Computed values

Compound & Space group & System & Theory & Remark & Result \\
\hline
rhombohedral Ga2AsSb & R-3m, no. 166 & - & GGA-PBEsol & without LO-TO splitting & top zone-centre optical mode 156 1/cm \\
CsRbThSrS4 & P2/m & - & r²SCAN & - & mean atomic volume 31.6 Å^3/atom \\
BaV2PdO8 & P-3 & +2% biaxial strain in the (11-20) plane, other dimensions held & r²SCAN & - & mean nearest-neighbour (NN) spacing 1.831 Å; shortest V–neighbor distance in the first coordination shell 1.658 Å; distance from V to its farthest first-shell neighbor 1.736 Å \\
orthorhombic ZnPb2SSe2 & Imm2, no. 44 & - & r²SCAN & - & volumetric mass density 6.688 g/cm3; mean nearest-neighbour (NN) spacing 2.538 Å; lattice parameter along the a axis 4.158 Å; lattice constant b 16.92 Å; unit-cell edge length c 4.729 Å; average distance from the Pb site to its 4 nearest neighbors 2.987 Å \\
MgSn2S2Se & Immm & - & GGA-PBEsol & - & mean atomic volume 22.7 Å^3/atom \\
Cs2TeCl4Br2 & I4/mmm & - & PBEsol+D3 & - & mean atomic volume 31.9 Å^3/atom \\
orthorhombic PdNb3 & Cmmm, no. 65 & - & PBEsol+DMFT & - & highest long-lived on-site d-electron moment in the paramagnetic (PM) phase 0.111 μ_B; maximum equal-time d-shell moment 1.751 μ_B; quasi-particle mass in units of the bare band mass 1.110 \\
SrMg2AsSb & P3m1 & on the lattice of CaMg2AsSb & r²SCAN & - & mean nearest-neighbour (NN) spacing 2.785 Å; average distance from the Sr site to its 6 nearest neighbors 3.213 Å \\